Computed values

formula	symmetry	system	method	remark	formation energy [eV]
MgCu6Zn6	P6/mmm, No. 191	neutral Mg-on-Zn antisite (Mg(Zn)) (15-fold site), relative to the pure elements, supercell of 39 atoms	hybrid DFT (HSE06)	doubtful: it includes the strain energy of another functional's geometry	-0.07
LaIrCoSi2	I-4m2, No. 119	neutral missing Si atom (V(Si)), relative to the pure elements, supercell of 25 atoms	r2SCAN-L	doubtful: it includes the strain energy of another functional's geometry	2.99